Computed values

Cu₂GdO₄ (I4₁/a) / r2SCAN shifted to the HSE06 gap / zero-frequency electronic refractive index 2.61 / high-frequency relative permittivity 6.83 / real refractive index (589 nm) 3.60 / birefringence Δn at long wavelengths 0.614 / birefringence value (Δn) at λ = 589 nm 1.019 / photon energy hν at the 1 per micron onset of direct absorption 1.90 eV
F₈K₂Ta (P1̄) / r2SCAN shifted to the HSE06 gap / zero-frequency electronic refractive index 1.41 / high-frequency relative permittivity 1.98 / real refractive index (589 nm) 1.42 / birefringence Δn at long wavelengths 0.106 / birefringence value (Δn) at λ = 589 nm 0.125 / Abbe number (νd) 42
Li₇CmO₆ (P1) / r2SCAN shifted to the HSE06 gap / zero-frequency electronic refractive index 2.12 / high-frequency relative permittivity 4.51 / real refractive index (589 nm) 1.88 / birefringence Δn at long wavelengths 0.355 / birefringence value (Δn) at λ = 589 nm 0.292 / photon energy hν at the 1 per micron onset of direct absorption 1.44 eV
GdKO₂ (R3̄m) / r2SCAN shifted to the HSE06 gap / zero-frequency electronic refractive index 1.84 / high-frequency relative permittivity 3.39 / real refractive index (589 nm) 1.87 / birefringence Δn at long wavelengths 0.083 / birefringence value (Δn) at λ = 589 nm 0.090 / Abbe number (νd) 39